- Cl4Gd2OsSc2 [C2/c, no. 15]: r²SCAN current spin polarization along the optimal direction 0.0 %, max. AM spin splitting 0.00 eV, average AM spin splitting 0.000 eV, energy gain of the most stable altermagnetic configuration over the lowest non-altermagnetic one -6.3 meV per magnetic atom
- CuHf2Pd [Amm2, no. 38]: GGA-PBE net spin moment 0.00 Bohr magnetons per atom
- NaFe11O17 [R3m]: r²SCAN+U E_form -1.68 eV per atom
- CrO4Tl3 [Imm2, no. 44]: r²SCAN+U net spin moment 0.12 Bohr magnetons per atom
- KCuF4 [Cmc21]: HSE06+D3 maximum atomic magnetic moment μ_max 1.24 μ_B, magnetisation μ0M 0.00 T, energy of the lowest non-ferromagnetic order relative to the ferromagnetic state -119 meV per magnetic atom
- VNi3Be4 [P4/mmm]: r²SCAN net spin moment 0.35 Bohr magnetons per atom
- LaCo2Al9 [P6/mmm]: r²SCAN V/N 17.1 Å^3/atom
- CoK2O2 [Pnma, no. 62]: r²SCAN maximum atomic magnetic moment μ_max 2.17 μ_B, magnetisation μ0M 0.00 T, energy of the lowest non-ferromagnetic order relative to the ferromagnetic state -106.9 meV per magnetic atom
- A-type Eu2O3 [P-3m1, no. 164]: r²SCAN E_form -3.11 eV per atom; vs experiment: Eu2O3 (Ia-3): formation enthalpy = -393.9 kcal/mol (298 K)
- RbKFe2Se4 [C2]: r²SCAN net spin moment 0.00 Bohr magnetons per atom
- BK3S3 [R3m, no. 160]: G0W0 from r²SCAN lowest direct r2SCAN+G0W0 bandgap 4.88 eV, ΔEg (direct minus fundamental, G0W0 from r²SCAN) 0.66 eV
- Hf4Ir3Ni [Amm2, no. 38], wavelength: 633, thickness: 10: r²SCAN minimum principal-axis plasma energy ħω_p,min 1.44 eV, R at 633 nm 53 %, plasmonic quality factor −ε1/ε2 at 633 nm 0.00, L* 76, red–green coordinate a* 2, b* 4
- Br6CoK2Li [P-3m1, no. 164]: r²SCAN+rVV10 E_form -1.32 eV per atom
- spinel Co2MgO4: r²SCAN V/N 9.4 Å^3/atom
- ordered K0.5Li0.5N3 [C2/c, no. 15]: r²SCAN V/N 14.8 Å^3/atom
- Si4U2W3 [P21/c, no. 14]: GGA-PBEsol energy to promote an f electron to empty band states (Hubbard-I limit) 2.9 eV